Calculated properties

crystal; symmetry; case; functional; remark; result
Mn3Co3Si2; R3m; -; PET-OMat-S (machine-learned potential); -; lowest optical phonon frequency at Γ (imaginary shown as negative) 150.6 cm⁻¹
PdAu2(11-20) slab; R-3m; 8.5 Å film; AM05; -; electron work function 4.9 eV
MoW2VSe5Te3; Pm; -; r2SCAN+D3(BJ); -; "average DOS within approximately ±0.4 eV of the Fermi level 0.386 states/eV per atom; energy of mixing ΔE_mix (reference states: Mo3VSe5Te3 and W3VSe5Te3, both in space group Pm) -2.614 meV per atom"
La8CuSn2(010) slab; P-1; 12.9 Å film; SG4; doubtful: it includes the strain energy of another functional's geometry; surface energy 1.0 J m-2
USb(110) slab; Fm-3m; 8.6 Å film; LDA; -; electron work function 3.9 eV
BaCa3W2O6F8; P1; -; GGA-PBEsol; -; volume per atom 14 Å^3/atom
fluorite-type PtSn2; Fm-3m; V substituting for Pt, 1 in 8; r²SCAN; -; "average DOS within approximately ±0.4 eV of the Fermi level 0.314 states/eV per atom; spin polarization around the Fermi energy 8.63 %; net spin magnetisation per cell 2.38 Bohr magnetons; highest spin magnetic moment among all atomic sites 2.185 Bohr magnetons"
TaW3Se5Te3; P3m1; -; rev-vdW-DF2; -; average DOS within approximately ±0.4 eV of the Fermi level 0.265 states/eV per atom
Cd6HgSe7; R3m; neutral Cd vacancy (site 1 of 6), 42-atom cell, from the pure elements; PBEsol+D3(BJ); doubtful: it includes the strain energy of another functional's geometry; defect formation enthalpy ΔHf 3.4 eV
Ba2Au3Zn4Sn; P-4m2; neutral C in an interstitial position, 30-atom cell, from the pure elements; r2SCAN+SOC; doubtful: it includes the strain energy of another functional's geometry; defect formation enthalpy ΔHf 2.5 eV
Fe6Co5Pt; P-3m1; Ni substituting for Fe (next to 8 Co and 6 Fe), 1 in 18; GGA-PBEsol; -; ΔE_sub 0.2 eV
GaAl6BN8; F-43m; neutral Li in an interstitial position, 32-atom cell; PBE0; -; computed HOMO-LUMO gap 0.000 eV
rhombohedral Ni3C; -; Be dopant on a Ni site, 1 in 24; HSE; -; ΔE_sub -0.1 eV
Zr2PtSi2; Immm; neutral Zr antisite on the Si site, 35-atom cell; GGA-PBEsol; -; average DOS within approximately ±0.4 eV of the Fermi level 0.542 states/eV per atom
Pd2Sn4Sb; R-3m; neutral Sn antisite on the Sb site, 28-atom cell; LDA; -; average DOS within approximately ±0.4 eV of the Fermi level 0.460 states/eV per atom
cubic PdSe2; -; Pb dopant on a Pd site, 1 in 8; MVS; -; average DOS within approximately ±0.4 eV of the Fermi level 0.563 states/eV per atom